Simulation summary

amorphous SiO2 with 4.1 OH per nm², reaction [C6H5O]* + MoCl5 → Cl* + [C6H5O]MoCl4 at a full inhibitor layer of phenol (bound by phenol + OH* → C6H5O* + H2O; 4.1 per nm²), less one molecule per cell,, 1.45 nm² cell, gas at 10 Pa | transition-state theory on HSE06-D3(BJ)//r²SCAN+rVV10 (remark: not checked against measurements; an unconfirmed saddle; one patch of a glass that a learned potential made; the slab has a lower form; with estimated vibrations) | log10 of the net rate per site in s⁻¹, ignoring competing reactions (250 °C) -10.5 | log10 of the net rate per site in s⁻¹, ignoring competing reactions (400 °C) -8.5 | log10 of the net rate per site in s⁻¹, ignoring competing reactions (550 °C) -7.2
amorphous HfO2 with 6.7×10¹⁴ OH/cm², reaction Hf(NEtMe)4 → HfC12H32N4(H)* (in which the surface's O-H bond parts, with what it took from the surface in brackets; Hf(NEtMe)4 = tetrakis(ethylmethylamido)hafnium) at a full inhibitor layer of (dimethylamino)trimethylsilane (bound by SiMe3(NMe2) + H* → SiC3H9* + C2H7N; 2.5 per nm²), 10 Pa gas pressure, 1.19 nm² cell | transition-state theory on ωB97M-V//r²SCAN+rVV10 (remark: not checked against measurements; a product has no bond to the surface, and might desorb; an unconfirmed saddle; one patch of a glass that a learned potential made; the product can fall back, so it assumes a further step that takes 1 s; with estimated vibrations) | log10 of the net rate per site in s⁻¹, ignoring competing reactions (150 °C) -10.8 | log10 of the net rate per site in s⁻¹, ignoring competing reactions (250 °C) -12.3 | log10 of the net rate per site in s⁻¹, ignoring competing reactions (350 °C) -13.2
bare TiN(100), reaction [C6H6N]* + Mo(cht)(CO)3 → [C6H6N]Mo(cht)(CO)2* + CO (Mo(cht)(CO)3 = tricarbonyl(cycloheptatriene)molybdenum) at a full inhibitor layer of aniline (bound by aniline → C6H6N* + ½ H2; 4.5 per nm²), 1.78 nm² cell, gas at 10 Pa | transition-state theory on rev-vdW-DF2//r²SCAN+rVV10 (remark: not checked against measurements; from a constrained structure, not a true saddle; the final products' energy is unknown; with estimated vibrations) | log10 of the net rate per site in s⁻¹, ignoring competing reactions (150 °C) -62.7 | log10 of the net rate per site in s⁻¹, ignoring competing reactions (250 °C) -51.3 | log10 of the net rate per site in s⁻¹, ignoring competing reactions (350 °C) -43.6
clean (110) facet of W, reaction [C4H11O3P]* + Mo(cht)(CO)3 → [C4H11O3P]Mo(cht)(CO)2* + CO (Mo(cht)(CO)3 = tricarbonyl(cycloheptatriene)molybdenum) at a full inhibitor layer of butylphosphonic acid (bound by BuPO3H2 → PC4H10O3* + ½ H2; 5.4 per nm²), 10 Pa gas pressure, 1.48 nm² cell | transition-state theory on r²SCAN+rVV10 (remark: not checked against measurements; from a constrained structure, not a true saddle; the final products' energy is unknown; with estimated vibrations) | log10 of the net rate per site in s⁻¹, ignoring competing reactions (150 °C) -69.0 | log10 of the net rate per site in s⁻¹, ignoring competing reactions (250 °C) -56.7 | log10 of the net rate per site in s⁻¹, ignoring competing reactions (350 °C) -48.3
clean (0001) facet of Ru, reaction C3H7ClSi* → C3H7* + ClSi* at a full inhibitor layer of trichloro(propyl)silane (bound by Si(nPr)Cl3 → SiC3H7Cl* + 2 Cl*; 1.3 per nm²), surface cell area 1.57 nm² | transition-state theory on rev-vdW-DF2//r²SCAN+rVV10 (remark: r2SCAN+rVV10 missed its lab check on layers' densities and losses; a higher saddle may lie on the way; an unconfirmed saddle; the product can fall back, so it assumes a further step that takes 1 s; the products may lie far above their lowest places; with estimated vibrations) | log10 of the net rate per site in s⁻¹, ignoring competing reactions (150 °C) -3.2 | log10 of the net rate per site in s⁻¹, ignoring competing reactions (250 °C) -2.6 | log10 of the net rate per site in s⁻¹, ignoring competing reactions (350 °C) -2.2 | log10 of the net rate per site in s⁻¹, ignoring competing reactions (450 °C) -1.9
amorphous InGaZnO4 with 6.9×10¹⁴ OH/cm², reaction O-H* + RuCp2 → O-Ru(C5H5)* + CpH (RuCp2 = bis(cyclopentadienyl)ruthenium), 10 Pa gas pressure, 1.16 nm² cell | transition-state theory on r²SCAN+rVV10 (remark: this method missed its lab check on sticking probabilities; one patch of a glass that a learned potential made; the product can fall back, so it assumes a further step that takes 1 s; the slab has a lower form; with estimated vibrations) | log10 of the net rate per site in s⁻¹, ignoring competing reactions (150 °C) -15.4 | log10 of the net rate per site in s⁻¹, ignoring competing reactions (250 °C) -12.0 | log10 of the net rate per site in s⁻¹, ignoring competing reactions (350 °C) -9.3 | log10 of the net rate per site in s⁻¹, ignoring competing reactions (450 °C) -7.6
bare Cu(111), reaction [C4H7O2]* + Ru(tmm)(CO)3 → [C4H7O2]Ru(tmm)(CO)2* + CO (Ru(tmm)(CO)3 = tricarbonyl(trimethylenemethane)ruthenium) at a full inhibitor layer of butanoic acid (bound by nPrCOOH → C4H7O2* + ½ H2; 6.1 per nm²), 1.48 nm² cell, gas at 10 Pa | transition-state theory on rev-vdW-DF2//r²SCAN+rVV10 (remark: not checked against measurements; from a constrained structure, not a true saddle; the final products' energy is unknown; with estimated vibrations) | log10 of the net rate per site in s⁻¹, ignoring competing reactions (150 °C) -50.6 | log10 of the net rate per site in s⁻¹, ignoring competing reactions (250 °C) -41.2 | log10 of the net rate per site in s⁻¹, ignoring competing reactions (350 °C) -34.7
hydroxylated (0001) face of hexagonal La2O3 at an areal OH density of 10.0 nm⁻², reaction [C4H9S]* + Ru(tmm)(CO)3 → [C4H9S]Ru(tmm)(CO)2* + CO (Ru(tmm)(CO)3 = tricarbonyl(trimethylenemethane)ruthenium) at a full inhibitor layer of butanethiol (bound by BuSH + OH* → C4H9S* + H2O; 5.8 per nm²), 10 Pa gas pressure, 1.20 nm² cell | transition-state theory on optB88-vdW//r²SCAN+rVV10 (remark: not checked against measurements; from a constrained structure, not a true saddle; the final products' energy is unknown; the slab has a lower form; the surface has many forms, and lower ones may exist; with estimated vibrations) | log10 of the net rate per site in s⁻¹, ignoring competing reactions (150 °C) -71.5 | log10 of the net rate per site in s⁻¹, ignoring competing reactions (250 °C) -58.1 | log10 of the net rate per site in s⁻¹, ignoring competing reactions (350 °C) -49.0
bare Mo(110), reaction [C4H9S]* + MoO2Br2 → Br* + [C4H9S]MoO2Br* at a full inhibitor layer of butanethiol (bound by BuSH → C4H9S* + ½ H2; 5.9 per nm²), 1.54 nm² cell, gas at 10 Pa | transition-state theory on optB88-vdW//r²SCAN+rVV10 (remark: not checked against measurements; from a constrained structure, not a true saddle; other bonds change too; the adsorbed precursor is ionized, so this holds only at about one per cell; the top may be a constrained point on the way into the layer; with estimated vibrations) | log10 of the net rate per site in s⁻¹, ignoring competing reactions (250 °C) -14.5 | log10 of the net rate per site in s⁻¹, ignoring competing reactions (400 °C) -11.5 | log10 of the net rate per site in s⁻¹, ignoring competing reactions (550 °C) -9.5
bare amorphous Al2O3, reaction Ru(tmm)(CO)3 → RuC7H6O3* (in which its C bonds to the surface's O; Ru(tmm)(CO)3 = tricarbonyl(trimethylenemethane)ruthenium), 1.11 nm² cell, gas at 10 Pa | transition-state theory on r²SCAN+rVV10 (remark: this method missed its lab check on sticking probabilities; one patch of a glass that a learned potential made; the adsorbed molecule has a nearly broken bond; the product can fall back, so it assumes a further step that takes 1 s; with estimated vibrations) | log10 of the net rate per site in s⁻¹, ignoring competing reactions (150 °C) -2.1 | log10 of the net rate per site in s⁻¹, ignoring competing reactions (250 °C) -3.3 | log10 of the net rate per site in s⁻¹, ignoring competing reactions (350 °C) -5.1 | log10 of the net rate per site in s⁻¹, ignoring competing reactions (450 °C) -6.4